Simulation summary

We ran r2SCAN with HSE06 band edges on Mg_Al in K2LiAlP2 (Ibam, #72) (remark: further charges may be stable) and found that its unpaired electrons (charge 0) is 1 and its unpaired electrons (charge -1) is 0.00.
When the (001) surface plane of SrCu2GeSi (I4mm, #107) (outermost layer half a layer of Sr, subsurface Si) is calculated with r2SCAN, the work function is 2.21 eV.
We ran r2SCAN on the (010) surface plane of Ba2NbN3 (C2/c, #15) (outermost layer 2 Ba, subsurface 2 N, 2 Ba and 2 N) and found that its tensile surface stress averaged over directions is 1.1 N/m.
When Sn on In's site next to Zn on In's site in bixbyite In2O3 (Ia-3) is calculated with r2SCAN, the transition level above valence band (+1/0) is 0.18 eV.
When Li_Zn–Na_Zn in zinc(II) oxide is calculated with r2SCAN, the lowest energy found relative to the nearest pair (charge -2, 4.56 Å apart) is -0.21 eV.
When the (110) surface of Co3Ga2Ge (Cmmm) (ending in half a plane of Ge over Co) is calculated with r2SCAN, the moment within spheres of topmost atoms (Co) is 1.54 μB.
We ran r2SCAN with HSE06 band edges on Co_Ga in ordered Ga0.5Al1.5O3 (R-3, #148) (in the growth that favours it most) and found that its formation energy with Fermi level at valence band top (charge +3) is -1.88 eV, its formation energy with Fermi level at valence band top (charge +2) is -1.85 eV, its formation energy with Fermi level at valence band top (charge +1) is -1.38 eV, its formation energy with Fermi level at valence band top (charge 0) is 0.19 eV, its formation energy with Fermi level at valence band top (charge -1) is 3.92 eV and its formation energy with Fermi level at valence band top (charge -2) is 10.43 eV.
When W_Ta in AgTaS3 (Cmcm, #63) (in the growth that favours it most) is calculated with r2SCAN with HSE06 band edges, the formation energy with Fermi level at valence band top (charge +1) is 1.21 eV and the formation energy with Fermi level at valence band top (charge 0) is 1.53 eV.
When Ca migration by the interstitial mechanism in rock-salt CaSe (Fm-3m) (charge: 2, path: the easiest) is calculated with HSE06 on a learned potential's paths, the migration barrier is 0.86 eV.
We ran HSE06 on the (11-1) surface plane of silver rhodanide (C2/c, #15) (outermost layer S, subsurface AgC, from the bulk band edges) and found that its ionization potential is 6.24 eV.
We ran r2SCAN on the (100) surface of CoBe5 (F-43m) (ending in Be over 2 Be) and found that its work function is 4.80 eV.
When the (11-20) surface of ErMgPd (P-62m) (ending in 2 Mg over 3 Pd) is calculated with r2SCAN, the work function is 3.38 eV.
When oxygen vacancy migration in BST50 (I4mm, #107) (ion charge: -2, path: the easiest) is calculated with HSE06 on a learned potential's paths, the migration barrier is 0.40 eV.
We ran r2SCAN on the (110) surface of Zn2InTaN4 (Pmn21) (ending in In over N) and found that its empty surface states below conduction bottom is 0.15 eV and its tensile surface stress averaged over directions is -0.9 N/m.
When the (010) surface plane of perovskite bismuth indate (Pna2_1, #33) (outermost layer O, subsurface O and O) is calculated with r2SCAN, the surface energy is 0.99 J/m².
When In_Cd in ordered Mg0.5Cd0.5Se (R3m, #160) is calculated with r2SCAN+rVV10 with HSE06 band edges (remark: further charges may be stable), the unpaired electrons (charge +1) is 0.00 and the unpaired electrons (charge 0) is 1.
We ran r2SCAN with HSE06 band edges on Ca vacancy in Ca3Al2O6 (I4/mmm) (site 4e at 0 0 0.18, in the growth that favours it most) (remark: further charges may be stable) and found that its formation energy with Fermi level at valence band top (charge -1) is 3.43 eV and its formation energy with Fermi level at valence band top (charge -2) is 4.27 eV.
When Sb_i migration in gallium(III) phosphide (-1 charge state) is calculated with r2SCAN, the migration barrier (in all three dimensions) is 1.81 eV.
When Vac_S in In2SeS2 (P-3m1, #164) is calculated with r2SCAN+rVV10 with HSE06 band edges (remark: further charges may be stable; By its imaginary polar vibration the perfect crystal would distort at 0 K, and these numbers are for the undistorted form), the transition level above valence band (+2/+1) is 1.05 eV, the transition level below conduction band (+2/+1) is 0.00 eV, the transition level above valence band (+1/0) is 1.05 eV and the transition level below conduction band (+1/0) is 0.00 eV.
When the (114) surface plane of La2Pd4P3 (I-4m2, #119) (outermost layer Pd, subsurface P) is calculated with r2SCAN, the outer atoms move out from slab middle (Pd) is -0.28 Å.
When the (100) surface of half-Heusler TiIrSb (F-43m) (ending in half a plane of Ir over TiSb) is calculated with r2SCAN, the tensile surface stress averaged over directions is 1.2 N/m.
When a random solid solution of Bi1.5In0.5Se3 (R-3m, #166) is calculated with r2SCAN+rVV10, the formation energy is -0.49 eV per atom.
We ran r2SCAN on the (101) surface of scheelite-type CaMoO4 (I41/a) (ending in CaO over O, from the bulk band edges) and found that its electron affinity is 2.56 eV.
When F_O in BaZn3V2O8(OH)2 (R-3m, #166) (site 18h at 0.16 0.84 0.56, in the growth that favours it most) is calculated with r2SCAN with HSE06 band edges (remark: further charges may be stable; By its imaginary polar vibration the perfect crystal would distort at 0 K, and these numbers are for the undistorted form), the formation energy with Fermi level at valence band top (charge +1) is -1.98 eV and the formation energy with Fermi level at valence band top (charge 0) is 1.36 eV.
When Sr2ZnTeO6 (C2/m, #12) is calculated with r2SCAN, the volume is 12.6 Å³ per atom.
When Vac_O in Lu4Hf3O12 (P-1, #2) (site 2i at 0.17 0.43 0.57) is calculated with HSE06, the transition level above valence band (+2/+1) is 3.89 eV, the transition level below conduction band (+2/+1) is 2.31 eV, the transition level above valence band (+1/0) is 4.17 eV and the transition level below conduction band (+1/0) is 2.03 eV.
When the (111) surface plane of A15 V3Co (outermost layer 3 V, subsurface Co and, on the other side, outermost layer Co, subsurface 3 V) is calculated with r2SCAN, the mean surface energy is 3.29 J/m² and the mean tensile surface stress averaged over directions is 3.1 N/m.
When Vac_N in InGa2N3 (Cmc2_1, #36) (site 4a at 0 0.19 0.59, in equilibrium with the phases into which the crystal would decompose) is calculated with r2SCAN with HSE06 band edges, the formation energy with Fermi level at valence band top (charge +3) is -0.20 eV, the formation energy with Fermi level at valence band top (charge +2) is 0.04 eV, the formation energy with Fermi level at valence band top (charge +1) is 0.30 eV and the formation energy with Fermi level at valence band top (charge 0) is 2.45 eV.
When the (131) surface plane of Mg2NiO3 (C2/m, #12) (outermost layer Mg2NiO3, subsurface Mg2NiO3) is calculated with r2SCAN+U, the surface energy is 1.11 J/m².
When Pm on K's site in K2GeAs2 (Ibam) (in the growth that favours it most) is calculated with r2SCAN+rVV10 with HSE06 band edges, the formation energy with Fermi level in mid gap is 2.74 eV.
We ran r2SCAN on the (210) surface plane of WFeB (Pnma, #62) (outermost layer B, subsurface W) and found that its tensile surface stress averaged over directions is 3.0 N/m.
We ran r2SCAN+rVV10 on titanium trisulfide (Cmcm, #63) and found that its layer thickness between outermost nuclei is 5.66 Å, its layer spacing in the crystal is 8.87 Å and its shortest contact between layers is 3.64 Å.